DFT results

r2SCAN+rVV10 predicts that Ce6NiBr10 in P-1, triclinic has a nearest-neighbour Ce–Ni distance of 2.76 Å and a nearest-neighbour Ce–Br distance of 2.92 Å.
DFT-r2SCAN gives Sc6Co5Ni in Cmmm, orthorhombic an average volume per atom of 15.6 Å3/atom.
DFT-r2SCAN predicts that La3Ni4Al2 in C2/m has a width of the hyperbolic region of 0.00 eV and a mean imaginary dielectric constant ε₂ due to interband transitions at wavelengths of 800 to 2500 nm of 41.
DFT-r2SCAN predicts that CrAgAl2 in P4/mmm has a bulk resistivity times mean free path along the axis where the product is largest of 19.9 ×10⁻¹⁶ Ω m².
r2SCAN+U predicts that Mg6ZnFeO8 in Cmmm, orthorhombic has a magnetization M of 0.00 μ_B/atom.
DFT-r2SCAN gives Mg3Zr13 in Amm2, orthorhombic a DOS at E_F of 0.86 per eV per atom.
r2SCAN+rVV10 gives La5Sb4As in I4/mmm, tetragonal an incompressibility of 59 GPa.
DFT-r2SCAN gives MnPt2Au in I4/mmm, tetragonal an ε_2^inter(0.5 eV) of 63, an ε_2^inter(0.75 eV) of 61, an ε_2^inter(1 eV) of 42, an ε_2^inter(1.25 eV) of 36, an ε_2^inter(1.5 eV) of 32 and an ε_2^inter(2 eV) of 29.
DFT-r2SCAN predicts that La5Si3 in P63/mcm, hexagonal has a nearest-neighbour La–Si distance of 3.08 Å.
DFT-HSE06 predicts that HgMn3O7 in R-3 has a magnitude of the largest Mn magnetic moment within atomic spheres of 2.61 Bohr magnetons.
DFT-HSE06 predicts that Ni2InTe3 in P-3m1 has a computed bandgap of 0.00 eV.
DFT-r2SCAN predicts that V4Ge2C in Pbam has a bare plasma frequency ω_pl of 2.52 eV, a r.m.s. Fermi speed of 2.20 ×10⁵ m/s, an electrical resistivity times electron MFP of 19.8 ×10⁻¹⁶ Ω m², a lowest Drude plasma frequency of 2.08 eV, a max. plasma freq. of 2.88 eV and a ρλ along the most favorable axis of 17.1 ×10⁻¹⁶ Ω m².